1. HfO₄Sn in No. 113, +3% uniaxial deformation along [110], cell otherwise fixed: r2SCAN+rVV10 calculated band gap 2.99 eV
2. NbO₈Rb₃ in No. 121, -1.5% (100) biaxial strain, out-of-plane dimension fixed: DFT (PBE) calculated band gap 2.86 eV
3. Al₄Ba in No. 139: r2SCAN+rVV10 calculated band gap 0.00 eV
4. BrClN₂Ti₂ in No. 25, (001) in-plane biaxial strain of -1.5%: DFT-LDA calculated band gap 0.57 eV
5. PtSe2, sheet: PW91 calculated band gap 1.32 eV
6. cubic SrSnO3 in Pm-3m: DFT (PBEsol) calculated band gap 1.27 eV [observed: SrSnO3 (Pnma): band gap = 3.93 eV]
7. O1-NiO₂, +1% (0001) biaxial strain, out-of-plane dimension fixed: GW (G₀W₀@PBE) calculated band gap 1.46 eV
8. ZrTi2VSi4 in Pmmm, at 10 GPa: DFT (PBE) calculated band gap 0.00 eV
9. MgAgAs-type GePtTi: GW (G₀W₀@PBE) calculated band gap 1.23 eV
10. orthorhombic NiGe in Pnma, -0.8% uniaxial strain along [100]: DFT (PBEsol) calculated band gap 0.00 eV
11. CuIn₂O₄ in No. 227: HSEsol calculated band gap 0.00 eV
12. SiTe2 in I-42d: HSE06@PBE calculated band gap 1.34 eV
13. Al₂Nb₃Ta₃ in No. 25: DFT (PBE) calculated band gap 0.00 eV
14. CdGeS2 in I4/mcm, +3.6% biaxial strain in the (001) plane: rev-vdW-DF2 calculated band gap 0.00 eV
15. C11b Al₂Fe: revPBE (remark: doubtful: so small a gap may close between the k-points) calculated band gap 0.08 eV
16. orthorhombic BaO₃Ti, under uniaxial strain of -1.5% in the [001] direction: hybrid DFT (HSE06) calculated band gap 3.40 eV [observed: unstrained BaO3Ti (tetragonal perovskite): band gap = 3.2 eV (approximate value)]